When a self-supporting film (orientation (010), thickness 1.73 nm) of ZrSi2 in Cmcm, no. 63 ([100] transport at 300 K, 11 atomic layers, two Si-terminated surfaces with an as-cut outer Si–Zr interlayer distance of 2.14 Å) is calculated with RPBE on rescaled r2SCAN geometries (remark: not checked against measurements), the ballistic conductance per width (Fermi level shifted by -0.2 eV) is 13.2 G₀/nm, the ballistic conductance per width (Fermi level shifted by -0.1 eV) is 12.4 G₀/nm, the ballistic conductance per width (Fermi level shifted by +0.1 eV) is 11.8 G₀/nm and the ballistic conductance per width (Fermi level shifted by +0.2 eV) is 11.7 G₀/nm.
When a free-standing 2.23 nm thick (0001) film of Re in P63/mmc (10 atomic layers, 300 K, current along [11-20]) is calculated with PBEsol + non-self-consistent spin-orbit coupling on rescaled r2SCAN geometries (remark: not checked against measurements), the ballistic conductance per width is 29.0 G₀/nm, the ballistic conductance per cross-sectional area is 1.01 ×10¹⁵ S/m², the ratio to the bulk's ballistic conductance per area is 1.04 and the ratio to the bulk's conductivity (at the same constant relaxation time) is 1.02.
We ran r2SCAN on a self-supporting film (orientation (001), thickness 1.78 nm) of TiSi2 in Cmcm, no. 63 (10-layer slab at 300 K, current in the [100] direction) (remark: not checked against measurements) and found that its ballistic conductance per width (Fermi level shifted by -0.2 eV) is 7.80 G₀/nm, its ballistic conductance per width (Fermi level shifted by -0.1 eV) is 7.35 G₀/nm, its ballistic conductance per width (Fermi level shifted by +0.1 eV) is 5.04 G₀/nm and its ballistic conductance per width (Fermi level shifted by +0.2 eV) is 5.76 G₀/nm.
We ran r2SCAN on a self-supporting film (orientation (11-20), thickness 1.49 nm) of Al3Ir in P6_3/mmc, no. 194 (7-layer slab at 300 K, current in the [0001] direction) (remark: not checked against measurements) and found that its ballistic conductance per width is 3.94 G₀/nm, its ballistic conductance per cross-sectional area is 0.204 ×10¹⁵ S/m², its ratio to the bulk's ballistic conductance per area is 0.614 and its ratio to the bulk's conductivity (at the same constant relaxation time) is 0.578.
We ran r2SCAN on a self-supporting film (orientation (10-11), thickness 1.13 nm) of TaSi2 in P6_222, no. 180 (29 atomic planes, both surfaces truncated at the Si plane 0.67 Å above the next Si plane, current in the [1-210] direction at 300 K) (remark: not checked against measurements) and found that its ballistic conductance per width (Fermi level shifted by -0.2 eV) is 4.59 G₀/nm, its ballistic conductance per width (Fermi level shifted by -0.1 eV) is 3.78 G₀/nm, its ballistic conductance per width (Fermi level shifted by +0.1 eV) is 3.13 G₀/nm and its ballistic conductance per width (Fermi level shifted by +0.2 eV) is 2.11 G₀/nm.
We ran PBEsol on rescaled r2SCAN geometries on a self-supporting film (orientation (110), thickness 1.11 nm) of TaC in Fm-3m, no. 225 (7-layer slab at 300 K, current in the [001] direction) (remark: not checked against measurements) and found that its ballistic conductance per width is 10.4 G₀/nm, its ballistic conductance per cross-sectional area is 0.736 ×10¹⁵ S/m², its ratio to the bulk's ballistic conductance per area is 0.774 and its ratio to the bulk's conductivity (at the same constant relaxation time) is 0.466.
When a self-supporting film (orientation (11-20), thickness 1.13 nm) of MoP in P-6m2, no. 187 (thickness: 7 atomic layers, top-side adsorbate: ordered O at 5.6 atoms/nm², temperature: 300 K, transport direction: [0001]) is calculated with RPBE on rescaled r2SCAN geometries (remark: not checked against measurements; functionals differ widely on its moments), the ballistic conductance per width (Fermi level shifted by -0.2 eV) is 7.60 G₀/nm, the ballistic conductance per width (Fermi level shifted by -0.1 eV) is 6.45 G₀/nm, the ballistic conductance per width (Fermi level shifted by +0.1 eV) is 7.56 G₀/nm and the ballistic conductance per width (Fermi level shifted by +0.2 eV) is 6.68 G₀/nm.
When a self-supporting film (orientation (110), thickness 4.91 nm) of Mo in Im-3m, no. 229 (22-layer slab at 300 K, current in the [001] direction) is calculated with r2SCAN (remark: not checked against measurements), the ballistic conductance per width is 77.8 G₀/nm, the ballistic conductance per cross-sectional area is 1.23 ×10¹⁵ S/m², the ratio to the bulk's ballistic conductance per area is 0.997 and the ratio to the bulk's conductivity (at the same constant relaxation time) is 0.922.